Computed values

orthorhombic Y2W3O12 in Pbcn, holes by HSE06 (remark: The holes are so heavy that they may hop rather than move in bands, which the calculation assumes) → Seebeck coefficient S at T = 600 K and doping concentration 1e+18 cm⁻³ 813 μV/K, Seebeck coefficient S at T = 600 K and doping concentration 1e+19 cm⁻³ 615 μV/K, Seebeck coefficient S at T = 600 K and doping concentration 1e+20 cm⁻³ 416 μV/K, Seebeck coefficient S at T = 600 K and doping concentration 1e+21 cm⁻³ 221 μV/K
cubic Mg₆GeO₈ in Fm3̄m, positive charge carriers (holes) by HSE06 + SOC → Seebeck coefficient S at T = 600 K and doping concentration 1e+18 cm⁻³ 858 μV/K, Seebeck coefficient S at T = 600 K and doping concentration 1e+19 cm⁻³ 660 μV/K, Seebeck coefficient S at T = 600 K and doping concentration 1e+20 cm⁻³ 462 μV/K, Seebeck coefficient S at T = 600 K and doping concentration 1e+21 cm⁻³ 265 μV/K
cristobalite-type BAsO₄ in I4̄, positive charge carriers (holes) by HSE06 + SOC → Seebeck coefficient S at T = 600 K and doping concentration 1e+18 cm⁻³ 848 μV/K, Seebeck coefficient S at T = 600 K and doping concentration 1e+19 cm⁻³ 650 μV/K, Seebeck coefficient S at T = 600 K and doping concentration 1e+20 cm⁻³ 452 μV/K, Seebeck coefficient S at T = 600 K and doping concentration 1e+21 cm⁻³ 258 μV/K
orthorhombic RbLi₂(NH₂)₃ in Cmcm, n-type carriers by r2SCAN + SOC → Seebeck coefficient S at T = 600 K and doping concentration 1e+18 cm⁻³ -492 μV/K, Seebeck coefficient S at T = 600 K and doping concentration 1e+19 cm⁻³ -296 μV/K, Seebeck coefficient S at T = 600 K and doping concentration 1e+20 cm⁻³ -123 μV/K
Sr3ZnO4 in Cmmm, holes by r2SCAN + SOC → Seebeck coefficient S at T = 600 K and doping concentration 1e+18 cm⁻³ 790 μV/K, Seebeck coefficient S at T = 600 K and doping concentration 1e+19 cm⁻³ 592 μV/K, Seebeck coefficient S at T = 600 K and doping concentration 1e+20 cm⁻³ 396 μV/K, Seebeck coefficient S at T = 600 K and doping concentration 1e+21 cm⁻³ 210 μV/K
X2-Sc₂SiO₅, positive charge carriers (holes) by HSE06 + SOC → Seebeck coefficient S at T = 600 K and doping concentration 1e+18 cm⁻³ 768 μV/K, Seebeck coefficient S at T = 600 K and doping concentration 1e+19 cm⁻³ 570 μV/K, Seebeck coefficient S at T = 600 K and doping concentration 1e+20 cm⁻³ 371 μV/K, Seebeck coefficient S at T = 600 K and doping concentration 1e+21 cm⁻³ 166 μV/K
NbNiTe5 in Cmcm, electrons by r2SCAN + SOC (remark: The undoped crystal's own electrons and holes change the coefficient by 10 μV/K or more up to 10²⁰ per cm³ at 300 K, up to 10²¹ at 600 K and up to 10²¹ at 900 K, and the second set's often at heavier doping and lower temperature too. Those values hang on the overlap, and on giving electrons and holes the same relaxation time. r2SCAN can close a real gap. HSE06 gives these bands no gap) → Seebeck coefficient S at T = 600 K and doping concentration 1e+18 cm⁻³ 0 μV/K, Seebeck coefficient S at T = 600 K and doping concentration 1e+19 cm⁻³ 0 μV/K, Seebeck coefficient S at T = 600 K and doping concentration 1e+20 cm⁻³ 0 μV/K, Seebeck coefficient S at T = 600 K and doping concentration 1e+21 cm⁻³ -2 μV/K
Zn3Al2S6 in R3, electrons by HSE06 + SOC → Seebeck coefficient S at T = 600 K and doping concentration 1e+18 cm⁻³ -403 μV/K, Seebeck coefficient S at T = 600 K and doping concentration 1e+19 cm⁻³ -214 μV/K, Seebeck coefficient S at T = 600 K and doping concentration 1e+20 cm⁻³ -89 μV/K
Sr6P3N in R-3, electrons by r2SCAN + SOC → Seebeck coefficient S at T = 600 K and doping concentration 1e+18 cm⁻³ -418 μV/K, Seebeck coefficient S at T = 600 K and doping concentration 1e+19 cm⁻³ -227 μV/K, Seebeck coefficient S at T = 600 K and doping concentration 1e+20 cm⁻³ -79 μV/K
rhombohedral BaCN₂, positive charge carriers (holes) by r2SCAN + SOC → Seebeck coefficient S at T = 600 K and doping concentration 1e+18 cm⁻³ 784 μV/K, Seebeck coefficient S at T = 600 K and doping concentration 1e+19 cm⁻³ 586 μV/K, Seebeck coefficient S at T = 600 K and doping concentration 1e+20 cm⁻³ 387 μV/K, Seebeck coefficient S at T = 600 K and doping concentration 1e+21 cm⁻³ 190 μV/K
orthorhombic TlBr₂ in Pnna, n-type carriers by HSE06 + SOC → Seebeck coefficient S at T = 600 K and doping concentration 1e+18 cm⁻³ -542 μV/K, Seebeck coefficient S at T = 600 K and doping concentration 1e+19 cm⁻³ -348 μV/K, Seebeck coefficient S at T = 600 K and doping concentration 1e+20 cm⁻³ -180 μV/K, Seebeck coefficient S at T = 600 K and doping concentration 1e+21 cm⁻³ -73 μV/K
rhombohedral Zn₃Al₂SeS₅ in R3, n-type carriers by r2SCAN + SOC → Seebeck coefficient S at T = 600 K and doping concentration 1e+18 cm⁻³ -403 μV/K, Seebeck coefficient S at T = 600 K and doping concentration 1e+19 cm⁻³ -215 μV/K, Seebeck coefficient S at T = 600 K and doping concentration 1e+20 cm⁻³ -105 μV/K
orthorhombic Sr₂Si₅N₈ in Pmn2₁, positive charge carriers (holes) by HSE06 + SOC → Seebeck coefficient S at T = 600 K and doping concentration 1e+18 cm⁻³ 708 μV/K, Seebeck coefficient S at T = 600 K and doping concentration 1e+19 cm⁻³ 510 μV/K, Seebeck coefficient S at T = 600 K and doping concentration 1e+20 cm⁻³ 313 μV/K, Seebeck coefficient S at T = 600 K and doping concentration 1e+21 cm⁻³ 134 μV/K
BaSrZnAs2 in Cmc21, holes by HSE06 + SOC → Seebeck coefficient S at T = 600 K and doping concentration 1e+18 cm⁻³ 538 μV/K, Seebeck coefficient S at T = 600 K and doping concentration 1e+19 cm⁻³ 344 μV/K, Seebeck coefficient S at T = 600 K and doping concentration 1e+20 cm⁻³ 178 μV/K, Seebeck coefficient S at T = 600 K and doping concentration 1e+21 cm⁻³ 65 μV/K
monoclinic Mg₂C₃ in C2/m, positive charge carriers (holes) by r2SCAN + SOC → Seebeck coefficient S at T = 600 K and doping concentration 1e+18 cm⁻³ 694 μV/K, Seebeck coefficient S at T = 600 K and doping concentration 1e+19 cm⁻³ 496 μV/K, Seebeck coefficient S at T = 600 K and doping concentration 1e+20 cm⁻³ 304 μV/K, Seebeck coefficient S at T = 600 K and doping concentration 1e+21 cm⁻³ 159 μV/K
rhombohedral Ag₃Bi₃SnSe₈ in R3̄m, n-type carriers by r2SCAN + SOC (remark: The undoped crystal's own electrons and holes change the coefficient by 10 μV/K or more up to 10¹⁹ per cm³ at 300 K, up to 10²⁰ at 600 K and up to 10²⁰ at 900 K, and the second set's often at heavier doping and lower temperature too. Those values, of which some even have their sign reversed, hang on the gap, and on giving electrons and holes the same relaxation time. r2SCAN usually makes a gap too narrow. HSE06 gives these bands a gap of 0.45 eV) → Seebeck coefficient S at T = 600 K and doping concentration 1e+18 cm⁻³ 94 μV/K, Seebeck coefficient S at T = 600 K and doping concentration 1e+19 cm⁻³ 43 μV/K, Seebeck coefficient S at T = 600 K and doping concentration 1e+20 cm⁻³ -131 μV/K, Seebeck coefficient S at T = 600 K and doping concentration 1e+21 cm⁻³ -57 μV/K
monoclinic YOF in P2₁/c, positive charge carriers (holes) by HSE06 + SOC → Seebeck coefficient S at T = 600 K and doping concentration 1e+18 cm⁻³ 831 μV/K, Seebeck coefficient S at T = 600 K and doping concentration 1e+19 cm⁻³ 633 μV/K, Seebeck coefficient S at T = 600 K and doping concentration 1e+20 cm⁻³ 434 μV/K, Seebeck coefficient S at T = 600 K and doping concentration 1e+21 cm⁻³ 236 μV/K
CdZnSi2P4 in I-4, holes by HSE06 + SOC → Seebeck coefficient S at T = 600 K and doping concentration 1e+18 cm⁻³ 670 μV/K, Seebeck coefficient S at T = 600 K and doping concentration 1e+19 cm⁻³ 472 μV/K, Seebeck coefficient S at T = 600 K and doping concentration 1e+20 cm⁻³ 284 μV/K, Seebeck coefficient S at T = 600 K and doping concentration 1e+21 cm⁻³ 128 μV/K
orthorhombic Cd₃ZnO₄ in Cmmm, positive charge carriers (holes) by HSE06 + SOC → Seebeck coefficient S at T = 600 K and doping concentration 1e+18 cm⁻³ 736 μV/K, Seebeck coefficient S at T = 600 K and doping concentration 1e+19 cm⁻³ 539 μV/K, Seebeck coefficient S at T = 600 K and doping concentration 1e+20 cm⁻³ 344 μV/K, Seebeck coefficient S at T = 600 K and doping concentration 1e+21 cm⁻³ 171 μV/K
orthorhombic K₂NiAs₂ in Cmcm, positive charge carriers (holes) by r2SCAN + SOC (remark: The undoped crystal's own electrons and holes change the coefficient by 10 μV/K or more up to 10¹⁸ per cm³ at 300 K, up to 10²⁰ at 600 K and up to 10²⁰ at 900 K, and the second set's often at heavier doping and lower temperature too. Those values, of which some even have their sign reversed, hang on the gap, and on giving electrons and holes the same relaxation time. r2SCAN usually makes a gap too narrow. HSE06 gives these bands a gap of 1.41 eV) → Seebeck coefficient S at T = 600 K and doping concentration 1e+18 cm⁻³ -202 μV/K, Seebeck coefficient S at T = 600 K and doping concentration 1e+19 cm⁻³ -88 μV/K, Seebeck coefficient S at T = 600 K and doping concentration 1e+20 cm⁻³ 278 μV/K, Seebeck coefficient S at T = 600 K and doping concentration 1e+21 cm⁻³ 108 μV/K
rhombohedral RbBO₂ in R3̄c, n-type carriers by HSE06 + SOC → Seebeck coefficient S at T = 600 K and doping concentration 1e+18 cm⁻³ -503 μV/K, Seebeck coefficient S at T = 600 K and doping concentration 1e+19 cm⁻³ -307 μV/K, Seebeck coefficient S at T = 600 K and doping concentration 1e+20 cm⁻³ -130 μV/K
orthorhombic BaLaAuTe₂Se in Cmcm, positive charge carriers (holes) by HSE06 + SOC → Seebeck coefficient S at T = 600 K and doping concentration 1e+18 cm⁻³ 513 μV/K, Seebeck coefficient S at T = 600 K and doping concentration 1e+19 cm⁻³ 320 μV/K, Seebeck coefficient S at T = 600 K and doping concentration 1e+20 cm⁻³ 161 μV/K, Seebeck coefficient S at T = 600 K and doping concentration 1e+21 cm⁻³ 58 μV/K
rhombohedral BaAl₂Sb₂O₇ in R32, n-type carriers by r2SCAN + SOC → Seebeck coefficient S at T = 600 K and doping concentration 1e+18 cm⁻³ -668 μV/K, Seebeck coefficient S at T = 600 K and doping concentration 1e+19 cm⁻³ -470 μV/K, Seebeck coefficient S at T = 600 K and doping concentration 1e+20 cm⁻³ -272 μV/K, Seebeck coefficient S at T = 600 K and doping concentration 1e+21 cm⁻³ -85 μV/K
CaMgSiO₄ olivine, n-type carriers by r2SCAN + SOC → Seebeck coefficient S at T = 600 K and doping concentration 1e+18 cm⁻³ -486 μV/K, Seebeck coefficient S at T = 600 K and doping concentration 1e+19 cm⁻³ -291 μV/K, Seebeck coefficient S at T = 600 K and doping concentration 1e+20 cm⁻³ -120 μV/K